Calculated properties

crystal & symmetry & case & method & remark & result \\
\hline
cubic RuTi & Pm$\bar{3}$m & Nb diffusion via vacancies, Ru-site substitutional–vacancy pair, vacancy also on the Ru site & r2SCAN & not checked against measurements; a structure wasn't relaxed in its final electronic state & impurity–vacancy binding energy (positive if attractive) -0.10 eV \\
ethyl mercaptan (C2H5SH) on a bare (100)-oriented ZrN substrate & - & molecularly adsorbed at 0.73 per nm² & r²SCAN+rVV10 & this method missed its lab check & adsorption energy E$_{ads}$ (negative = exothermic) -0.96 eV \\
the aqueous oxidation of the Al-P bond of AlCl2(H2O)-PH2 (a cluster model of AlP) by Br2 & - & 3 further explicit waters, etchant at 1 mol/L, multistep oxidation & ωB97M-V/SMD//B3LYP-D4 & this method missed its lab check; the change with temperature is unreliable; rough, as its top isn't a saddle; the metal has fewer neighbors than in many solids, so may react far more easily than its film; the metal may hold too few waters; ωB97M-V's barriers on metals are below measured ones & Gibbs free energy barrier at 80 °C (largest rise from the reactants or any preceding minimum) 12.4 kJ mol⁻¹; log10(k$_{Eyring}$/s⁻¹) per bond at 80 °C with 1 mol/L etchant 11.0 \\
Mo((CH3)3CN)2Cl2 adsorbed on Mo(110) precovered with 9.1 CO per nm² & - & A = 1.75 nm² & rev-vdW-DF2 & the surface itself rearranges; the layer rearranges into a higher form than its reference, and a lower one may exist; it may split as it lands; a ligand has nearly left the adsorbed molecule & d$_{min}$(Mo_ads-Mo_surf) 2.57 Å; nearest surface Mo distance from adsorbate H 2.14 Å; nearest surface Mo distance from adsorbate N 1.98 Å; nearest surface Mo distance from adsorbate Cl 2.45 Å; longest intra-adsorbate C-C bond length 1.54 Å; maximum Mo-N bond length within the adsorbate 1.93 Å \\
Si(001)-(2×1) surface terminated with hydrogen except at the reaction site & - & band of the Ge-Si stretch of SiH3 bonded to Ge (mixed with the motion of the slab's own bonds; one mode per cell) at the reacting site after the step SiH3CH3(g) → SiH3* + CH3* (at the two atoms of one dimer (bare Si and bare Ge)), simulation cell of 2.4 nm² & PBEsol & the product may have lower forms; less sure, as it couples to atoms that were held & ω$_{harm}$ 347 cm⁻¹ \\
pristine palladium (111) substrate & - & C atom (in C2H5Zn; bonded to 2 H, C and Zn) of the adsorbed product of the step ZnEt2 → ZnEt* + Et*, adsorbate coverage of 0.95 per nm² & PBEsol ΔSCF on r²SCAN+rVV10 geometries & its lab check passed, but had no case like this; the product may have lower forms & binding energy of the C 1s photoemission line (zero at the Fermi level, calibrated using one measured line) 283.01 eV \\
(2×1) Ge(100) with one hydrogen atom chemisorbed on each atom of the surface dimers & - & etch step (*Ge)2(*GeH)GeBr + HCl(g) → (*Ge)2GeBrCl + *GeH2 (HCl breaking the Ge-Ge dimer bond), in-plane cell area of 1.28 nm² & rev-vdW-DF2//r²SCAN+rVV10 & r2SCAN+rVV10 missed its lab check on barriers; a lower path may exist & ΔE‡ relative to the adsorbed reactants 1.37 eV; energy of the transition state with respect to the infinitely separated reactants 1.09 eV; reverse activation barrier 1.01 eV \\
TiBr4 adsorbed on Al-terminated Al3Ti(110) precovered with 17.9 Ti per nm² & - & 1.4 nm² cell & rev-vdW-DF2 & the surface itself rearranges; the program warned about an electronic state; the layer rearranges into a lower form than its reference; a pose with a barely broken bond is lower; an adsorbed state may be short-lived; it may split as it lands & d$_{min}$(Ti_ads-Ti_surf) 2.44 Å; nearest surface Ti distance from adsorbate Br 2.60 Å; maximum Ti-Br bond length within the adsorbate 2.92 Å \\